Calculated properties

T-phase (P4mm) PbZr0.5Ti0.5O3 (001) layer between two grounded Rh (001) contacts, 16 cation planes thick, ending in (Zr,Ti)O2 below and PbO above, ordered alloy, fcc Rh strained to fit the film, single domain by LDA on r²SCAN+rVV10 geometries (remark: not checked against measurements; the electrode is strained by up to 6.0%; an interface reacted) → up-minus-down polarization difference in n-type SBH, averaged over both electrodes 0.33 eV, E_up − E_down per unit area -0.62 J/m^2
short-circuited Mo(110)/wurtzite Al0.67Sc0.33N(0001)/Mo(110) capacitor, 8 cation planes thick, ordered alloy with zigzag chains of the rarer cation, bcc Mo strained to fit the film, abrupt single-domain model, with Nb in place of the metal of the electrode's first plane at its top interface by RPBE on r²SCAN+rVV10 geometries (remark: not checked against measurements) → up-minus-down polarization difference in n-type SBH, averaged over both electrodes 0.12 eV, E_up − E_down per unit area 0.37 J/m^2